First-principles data

According to HSE06 hybrid DFT, BaSF6 [C2] has an electronic dielectric constant of 2.34, a refr. index of 1.53, a birefringence Δn of 0.104, a sub-bandgap reflectance of 0.044 and an electronic polarisability of 8.92 Å³ per formula unit.

According to r2SCAN+rVV10, Al4Sb3As [P-43m] has a one-dimensional rms displacement of Al atoms at 0 K of 0.053 Å, a one-dimensional rms displacement of Sb atoms at 0 K of 0.039 Å and a one-dimensional rms displacement of As atoms at 0 K of 0.043 Å.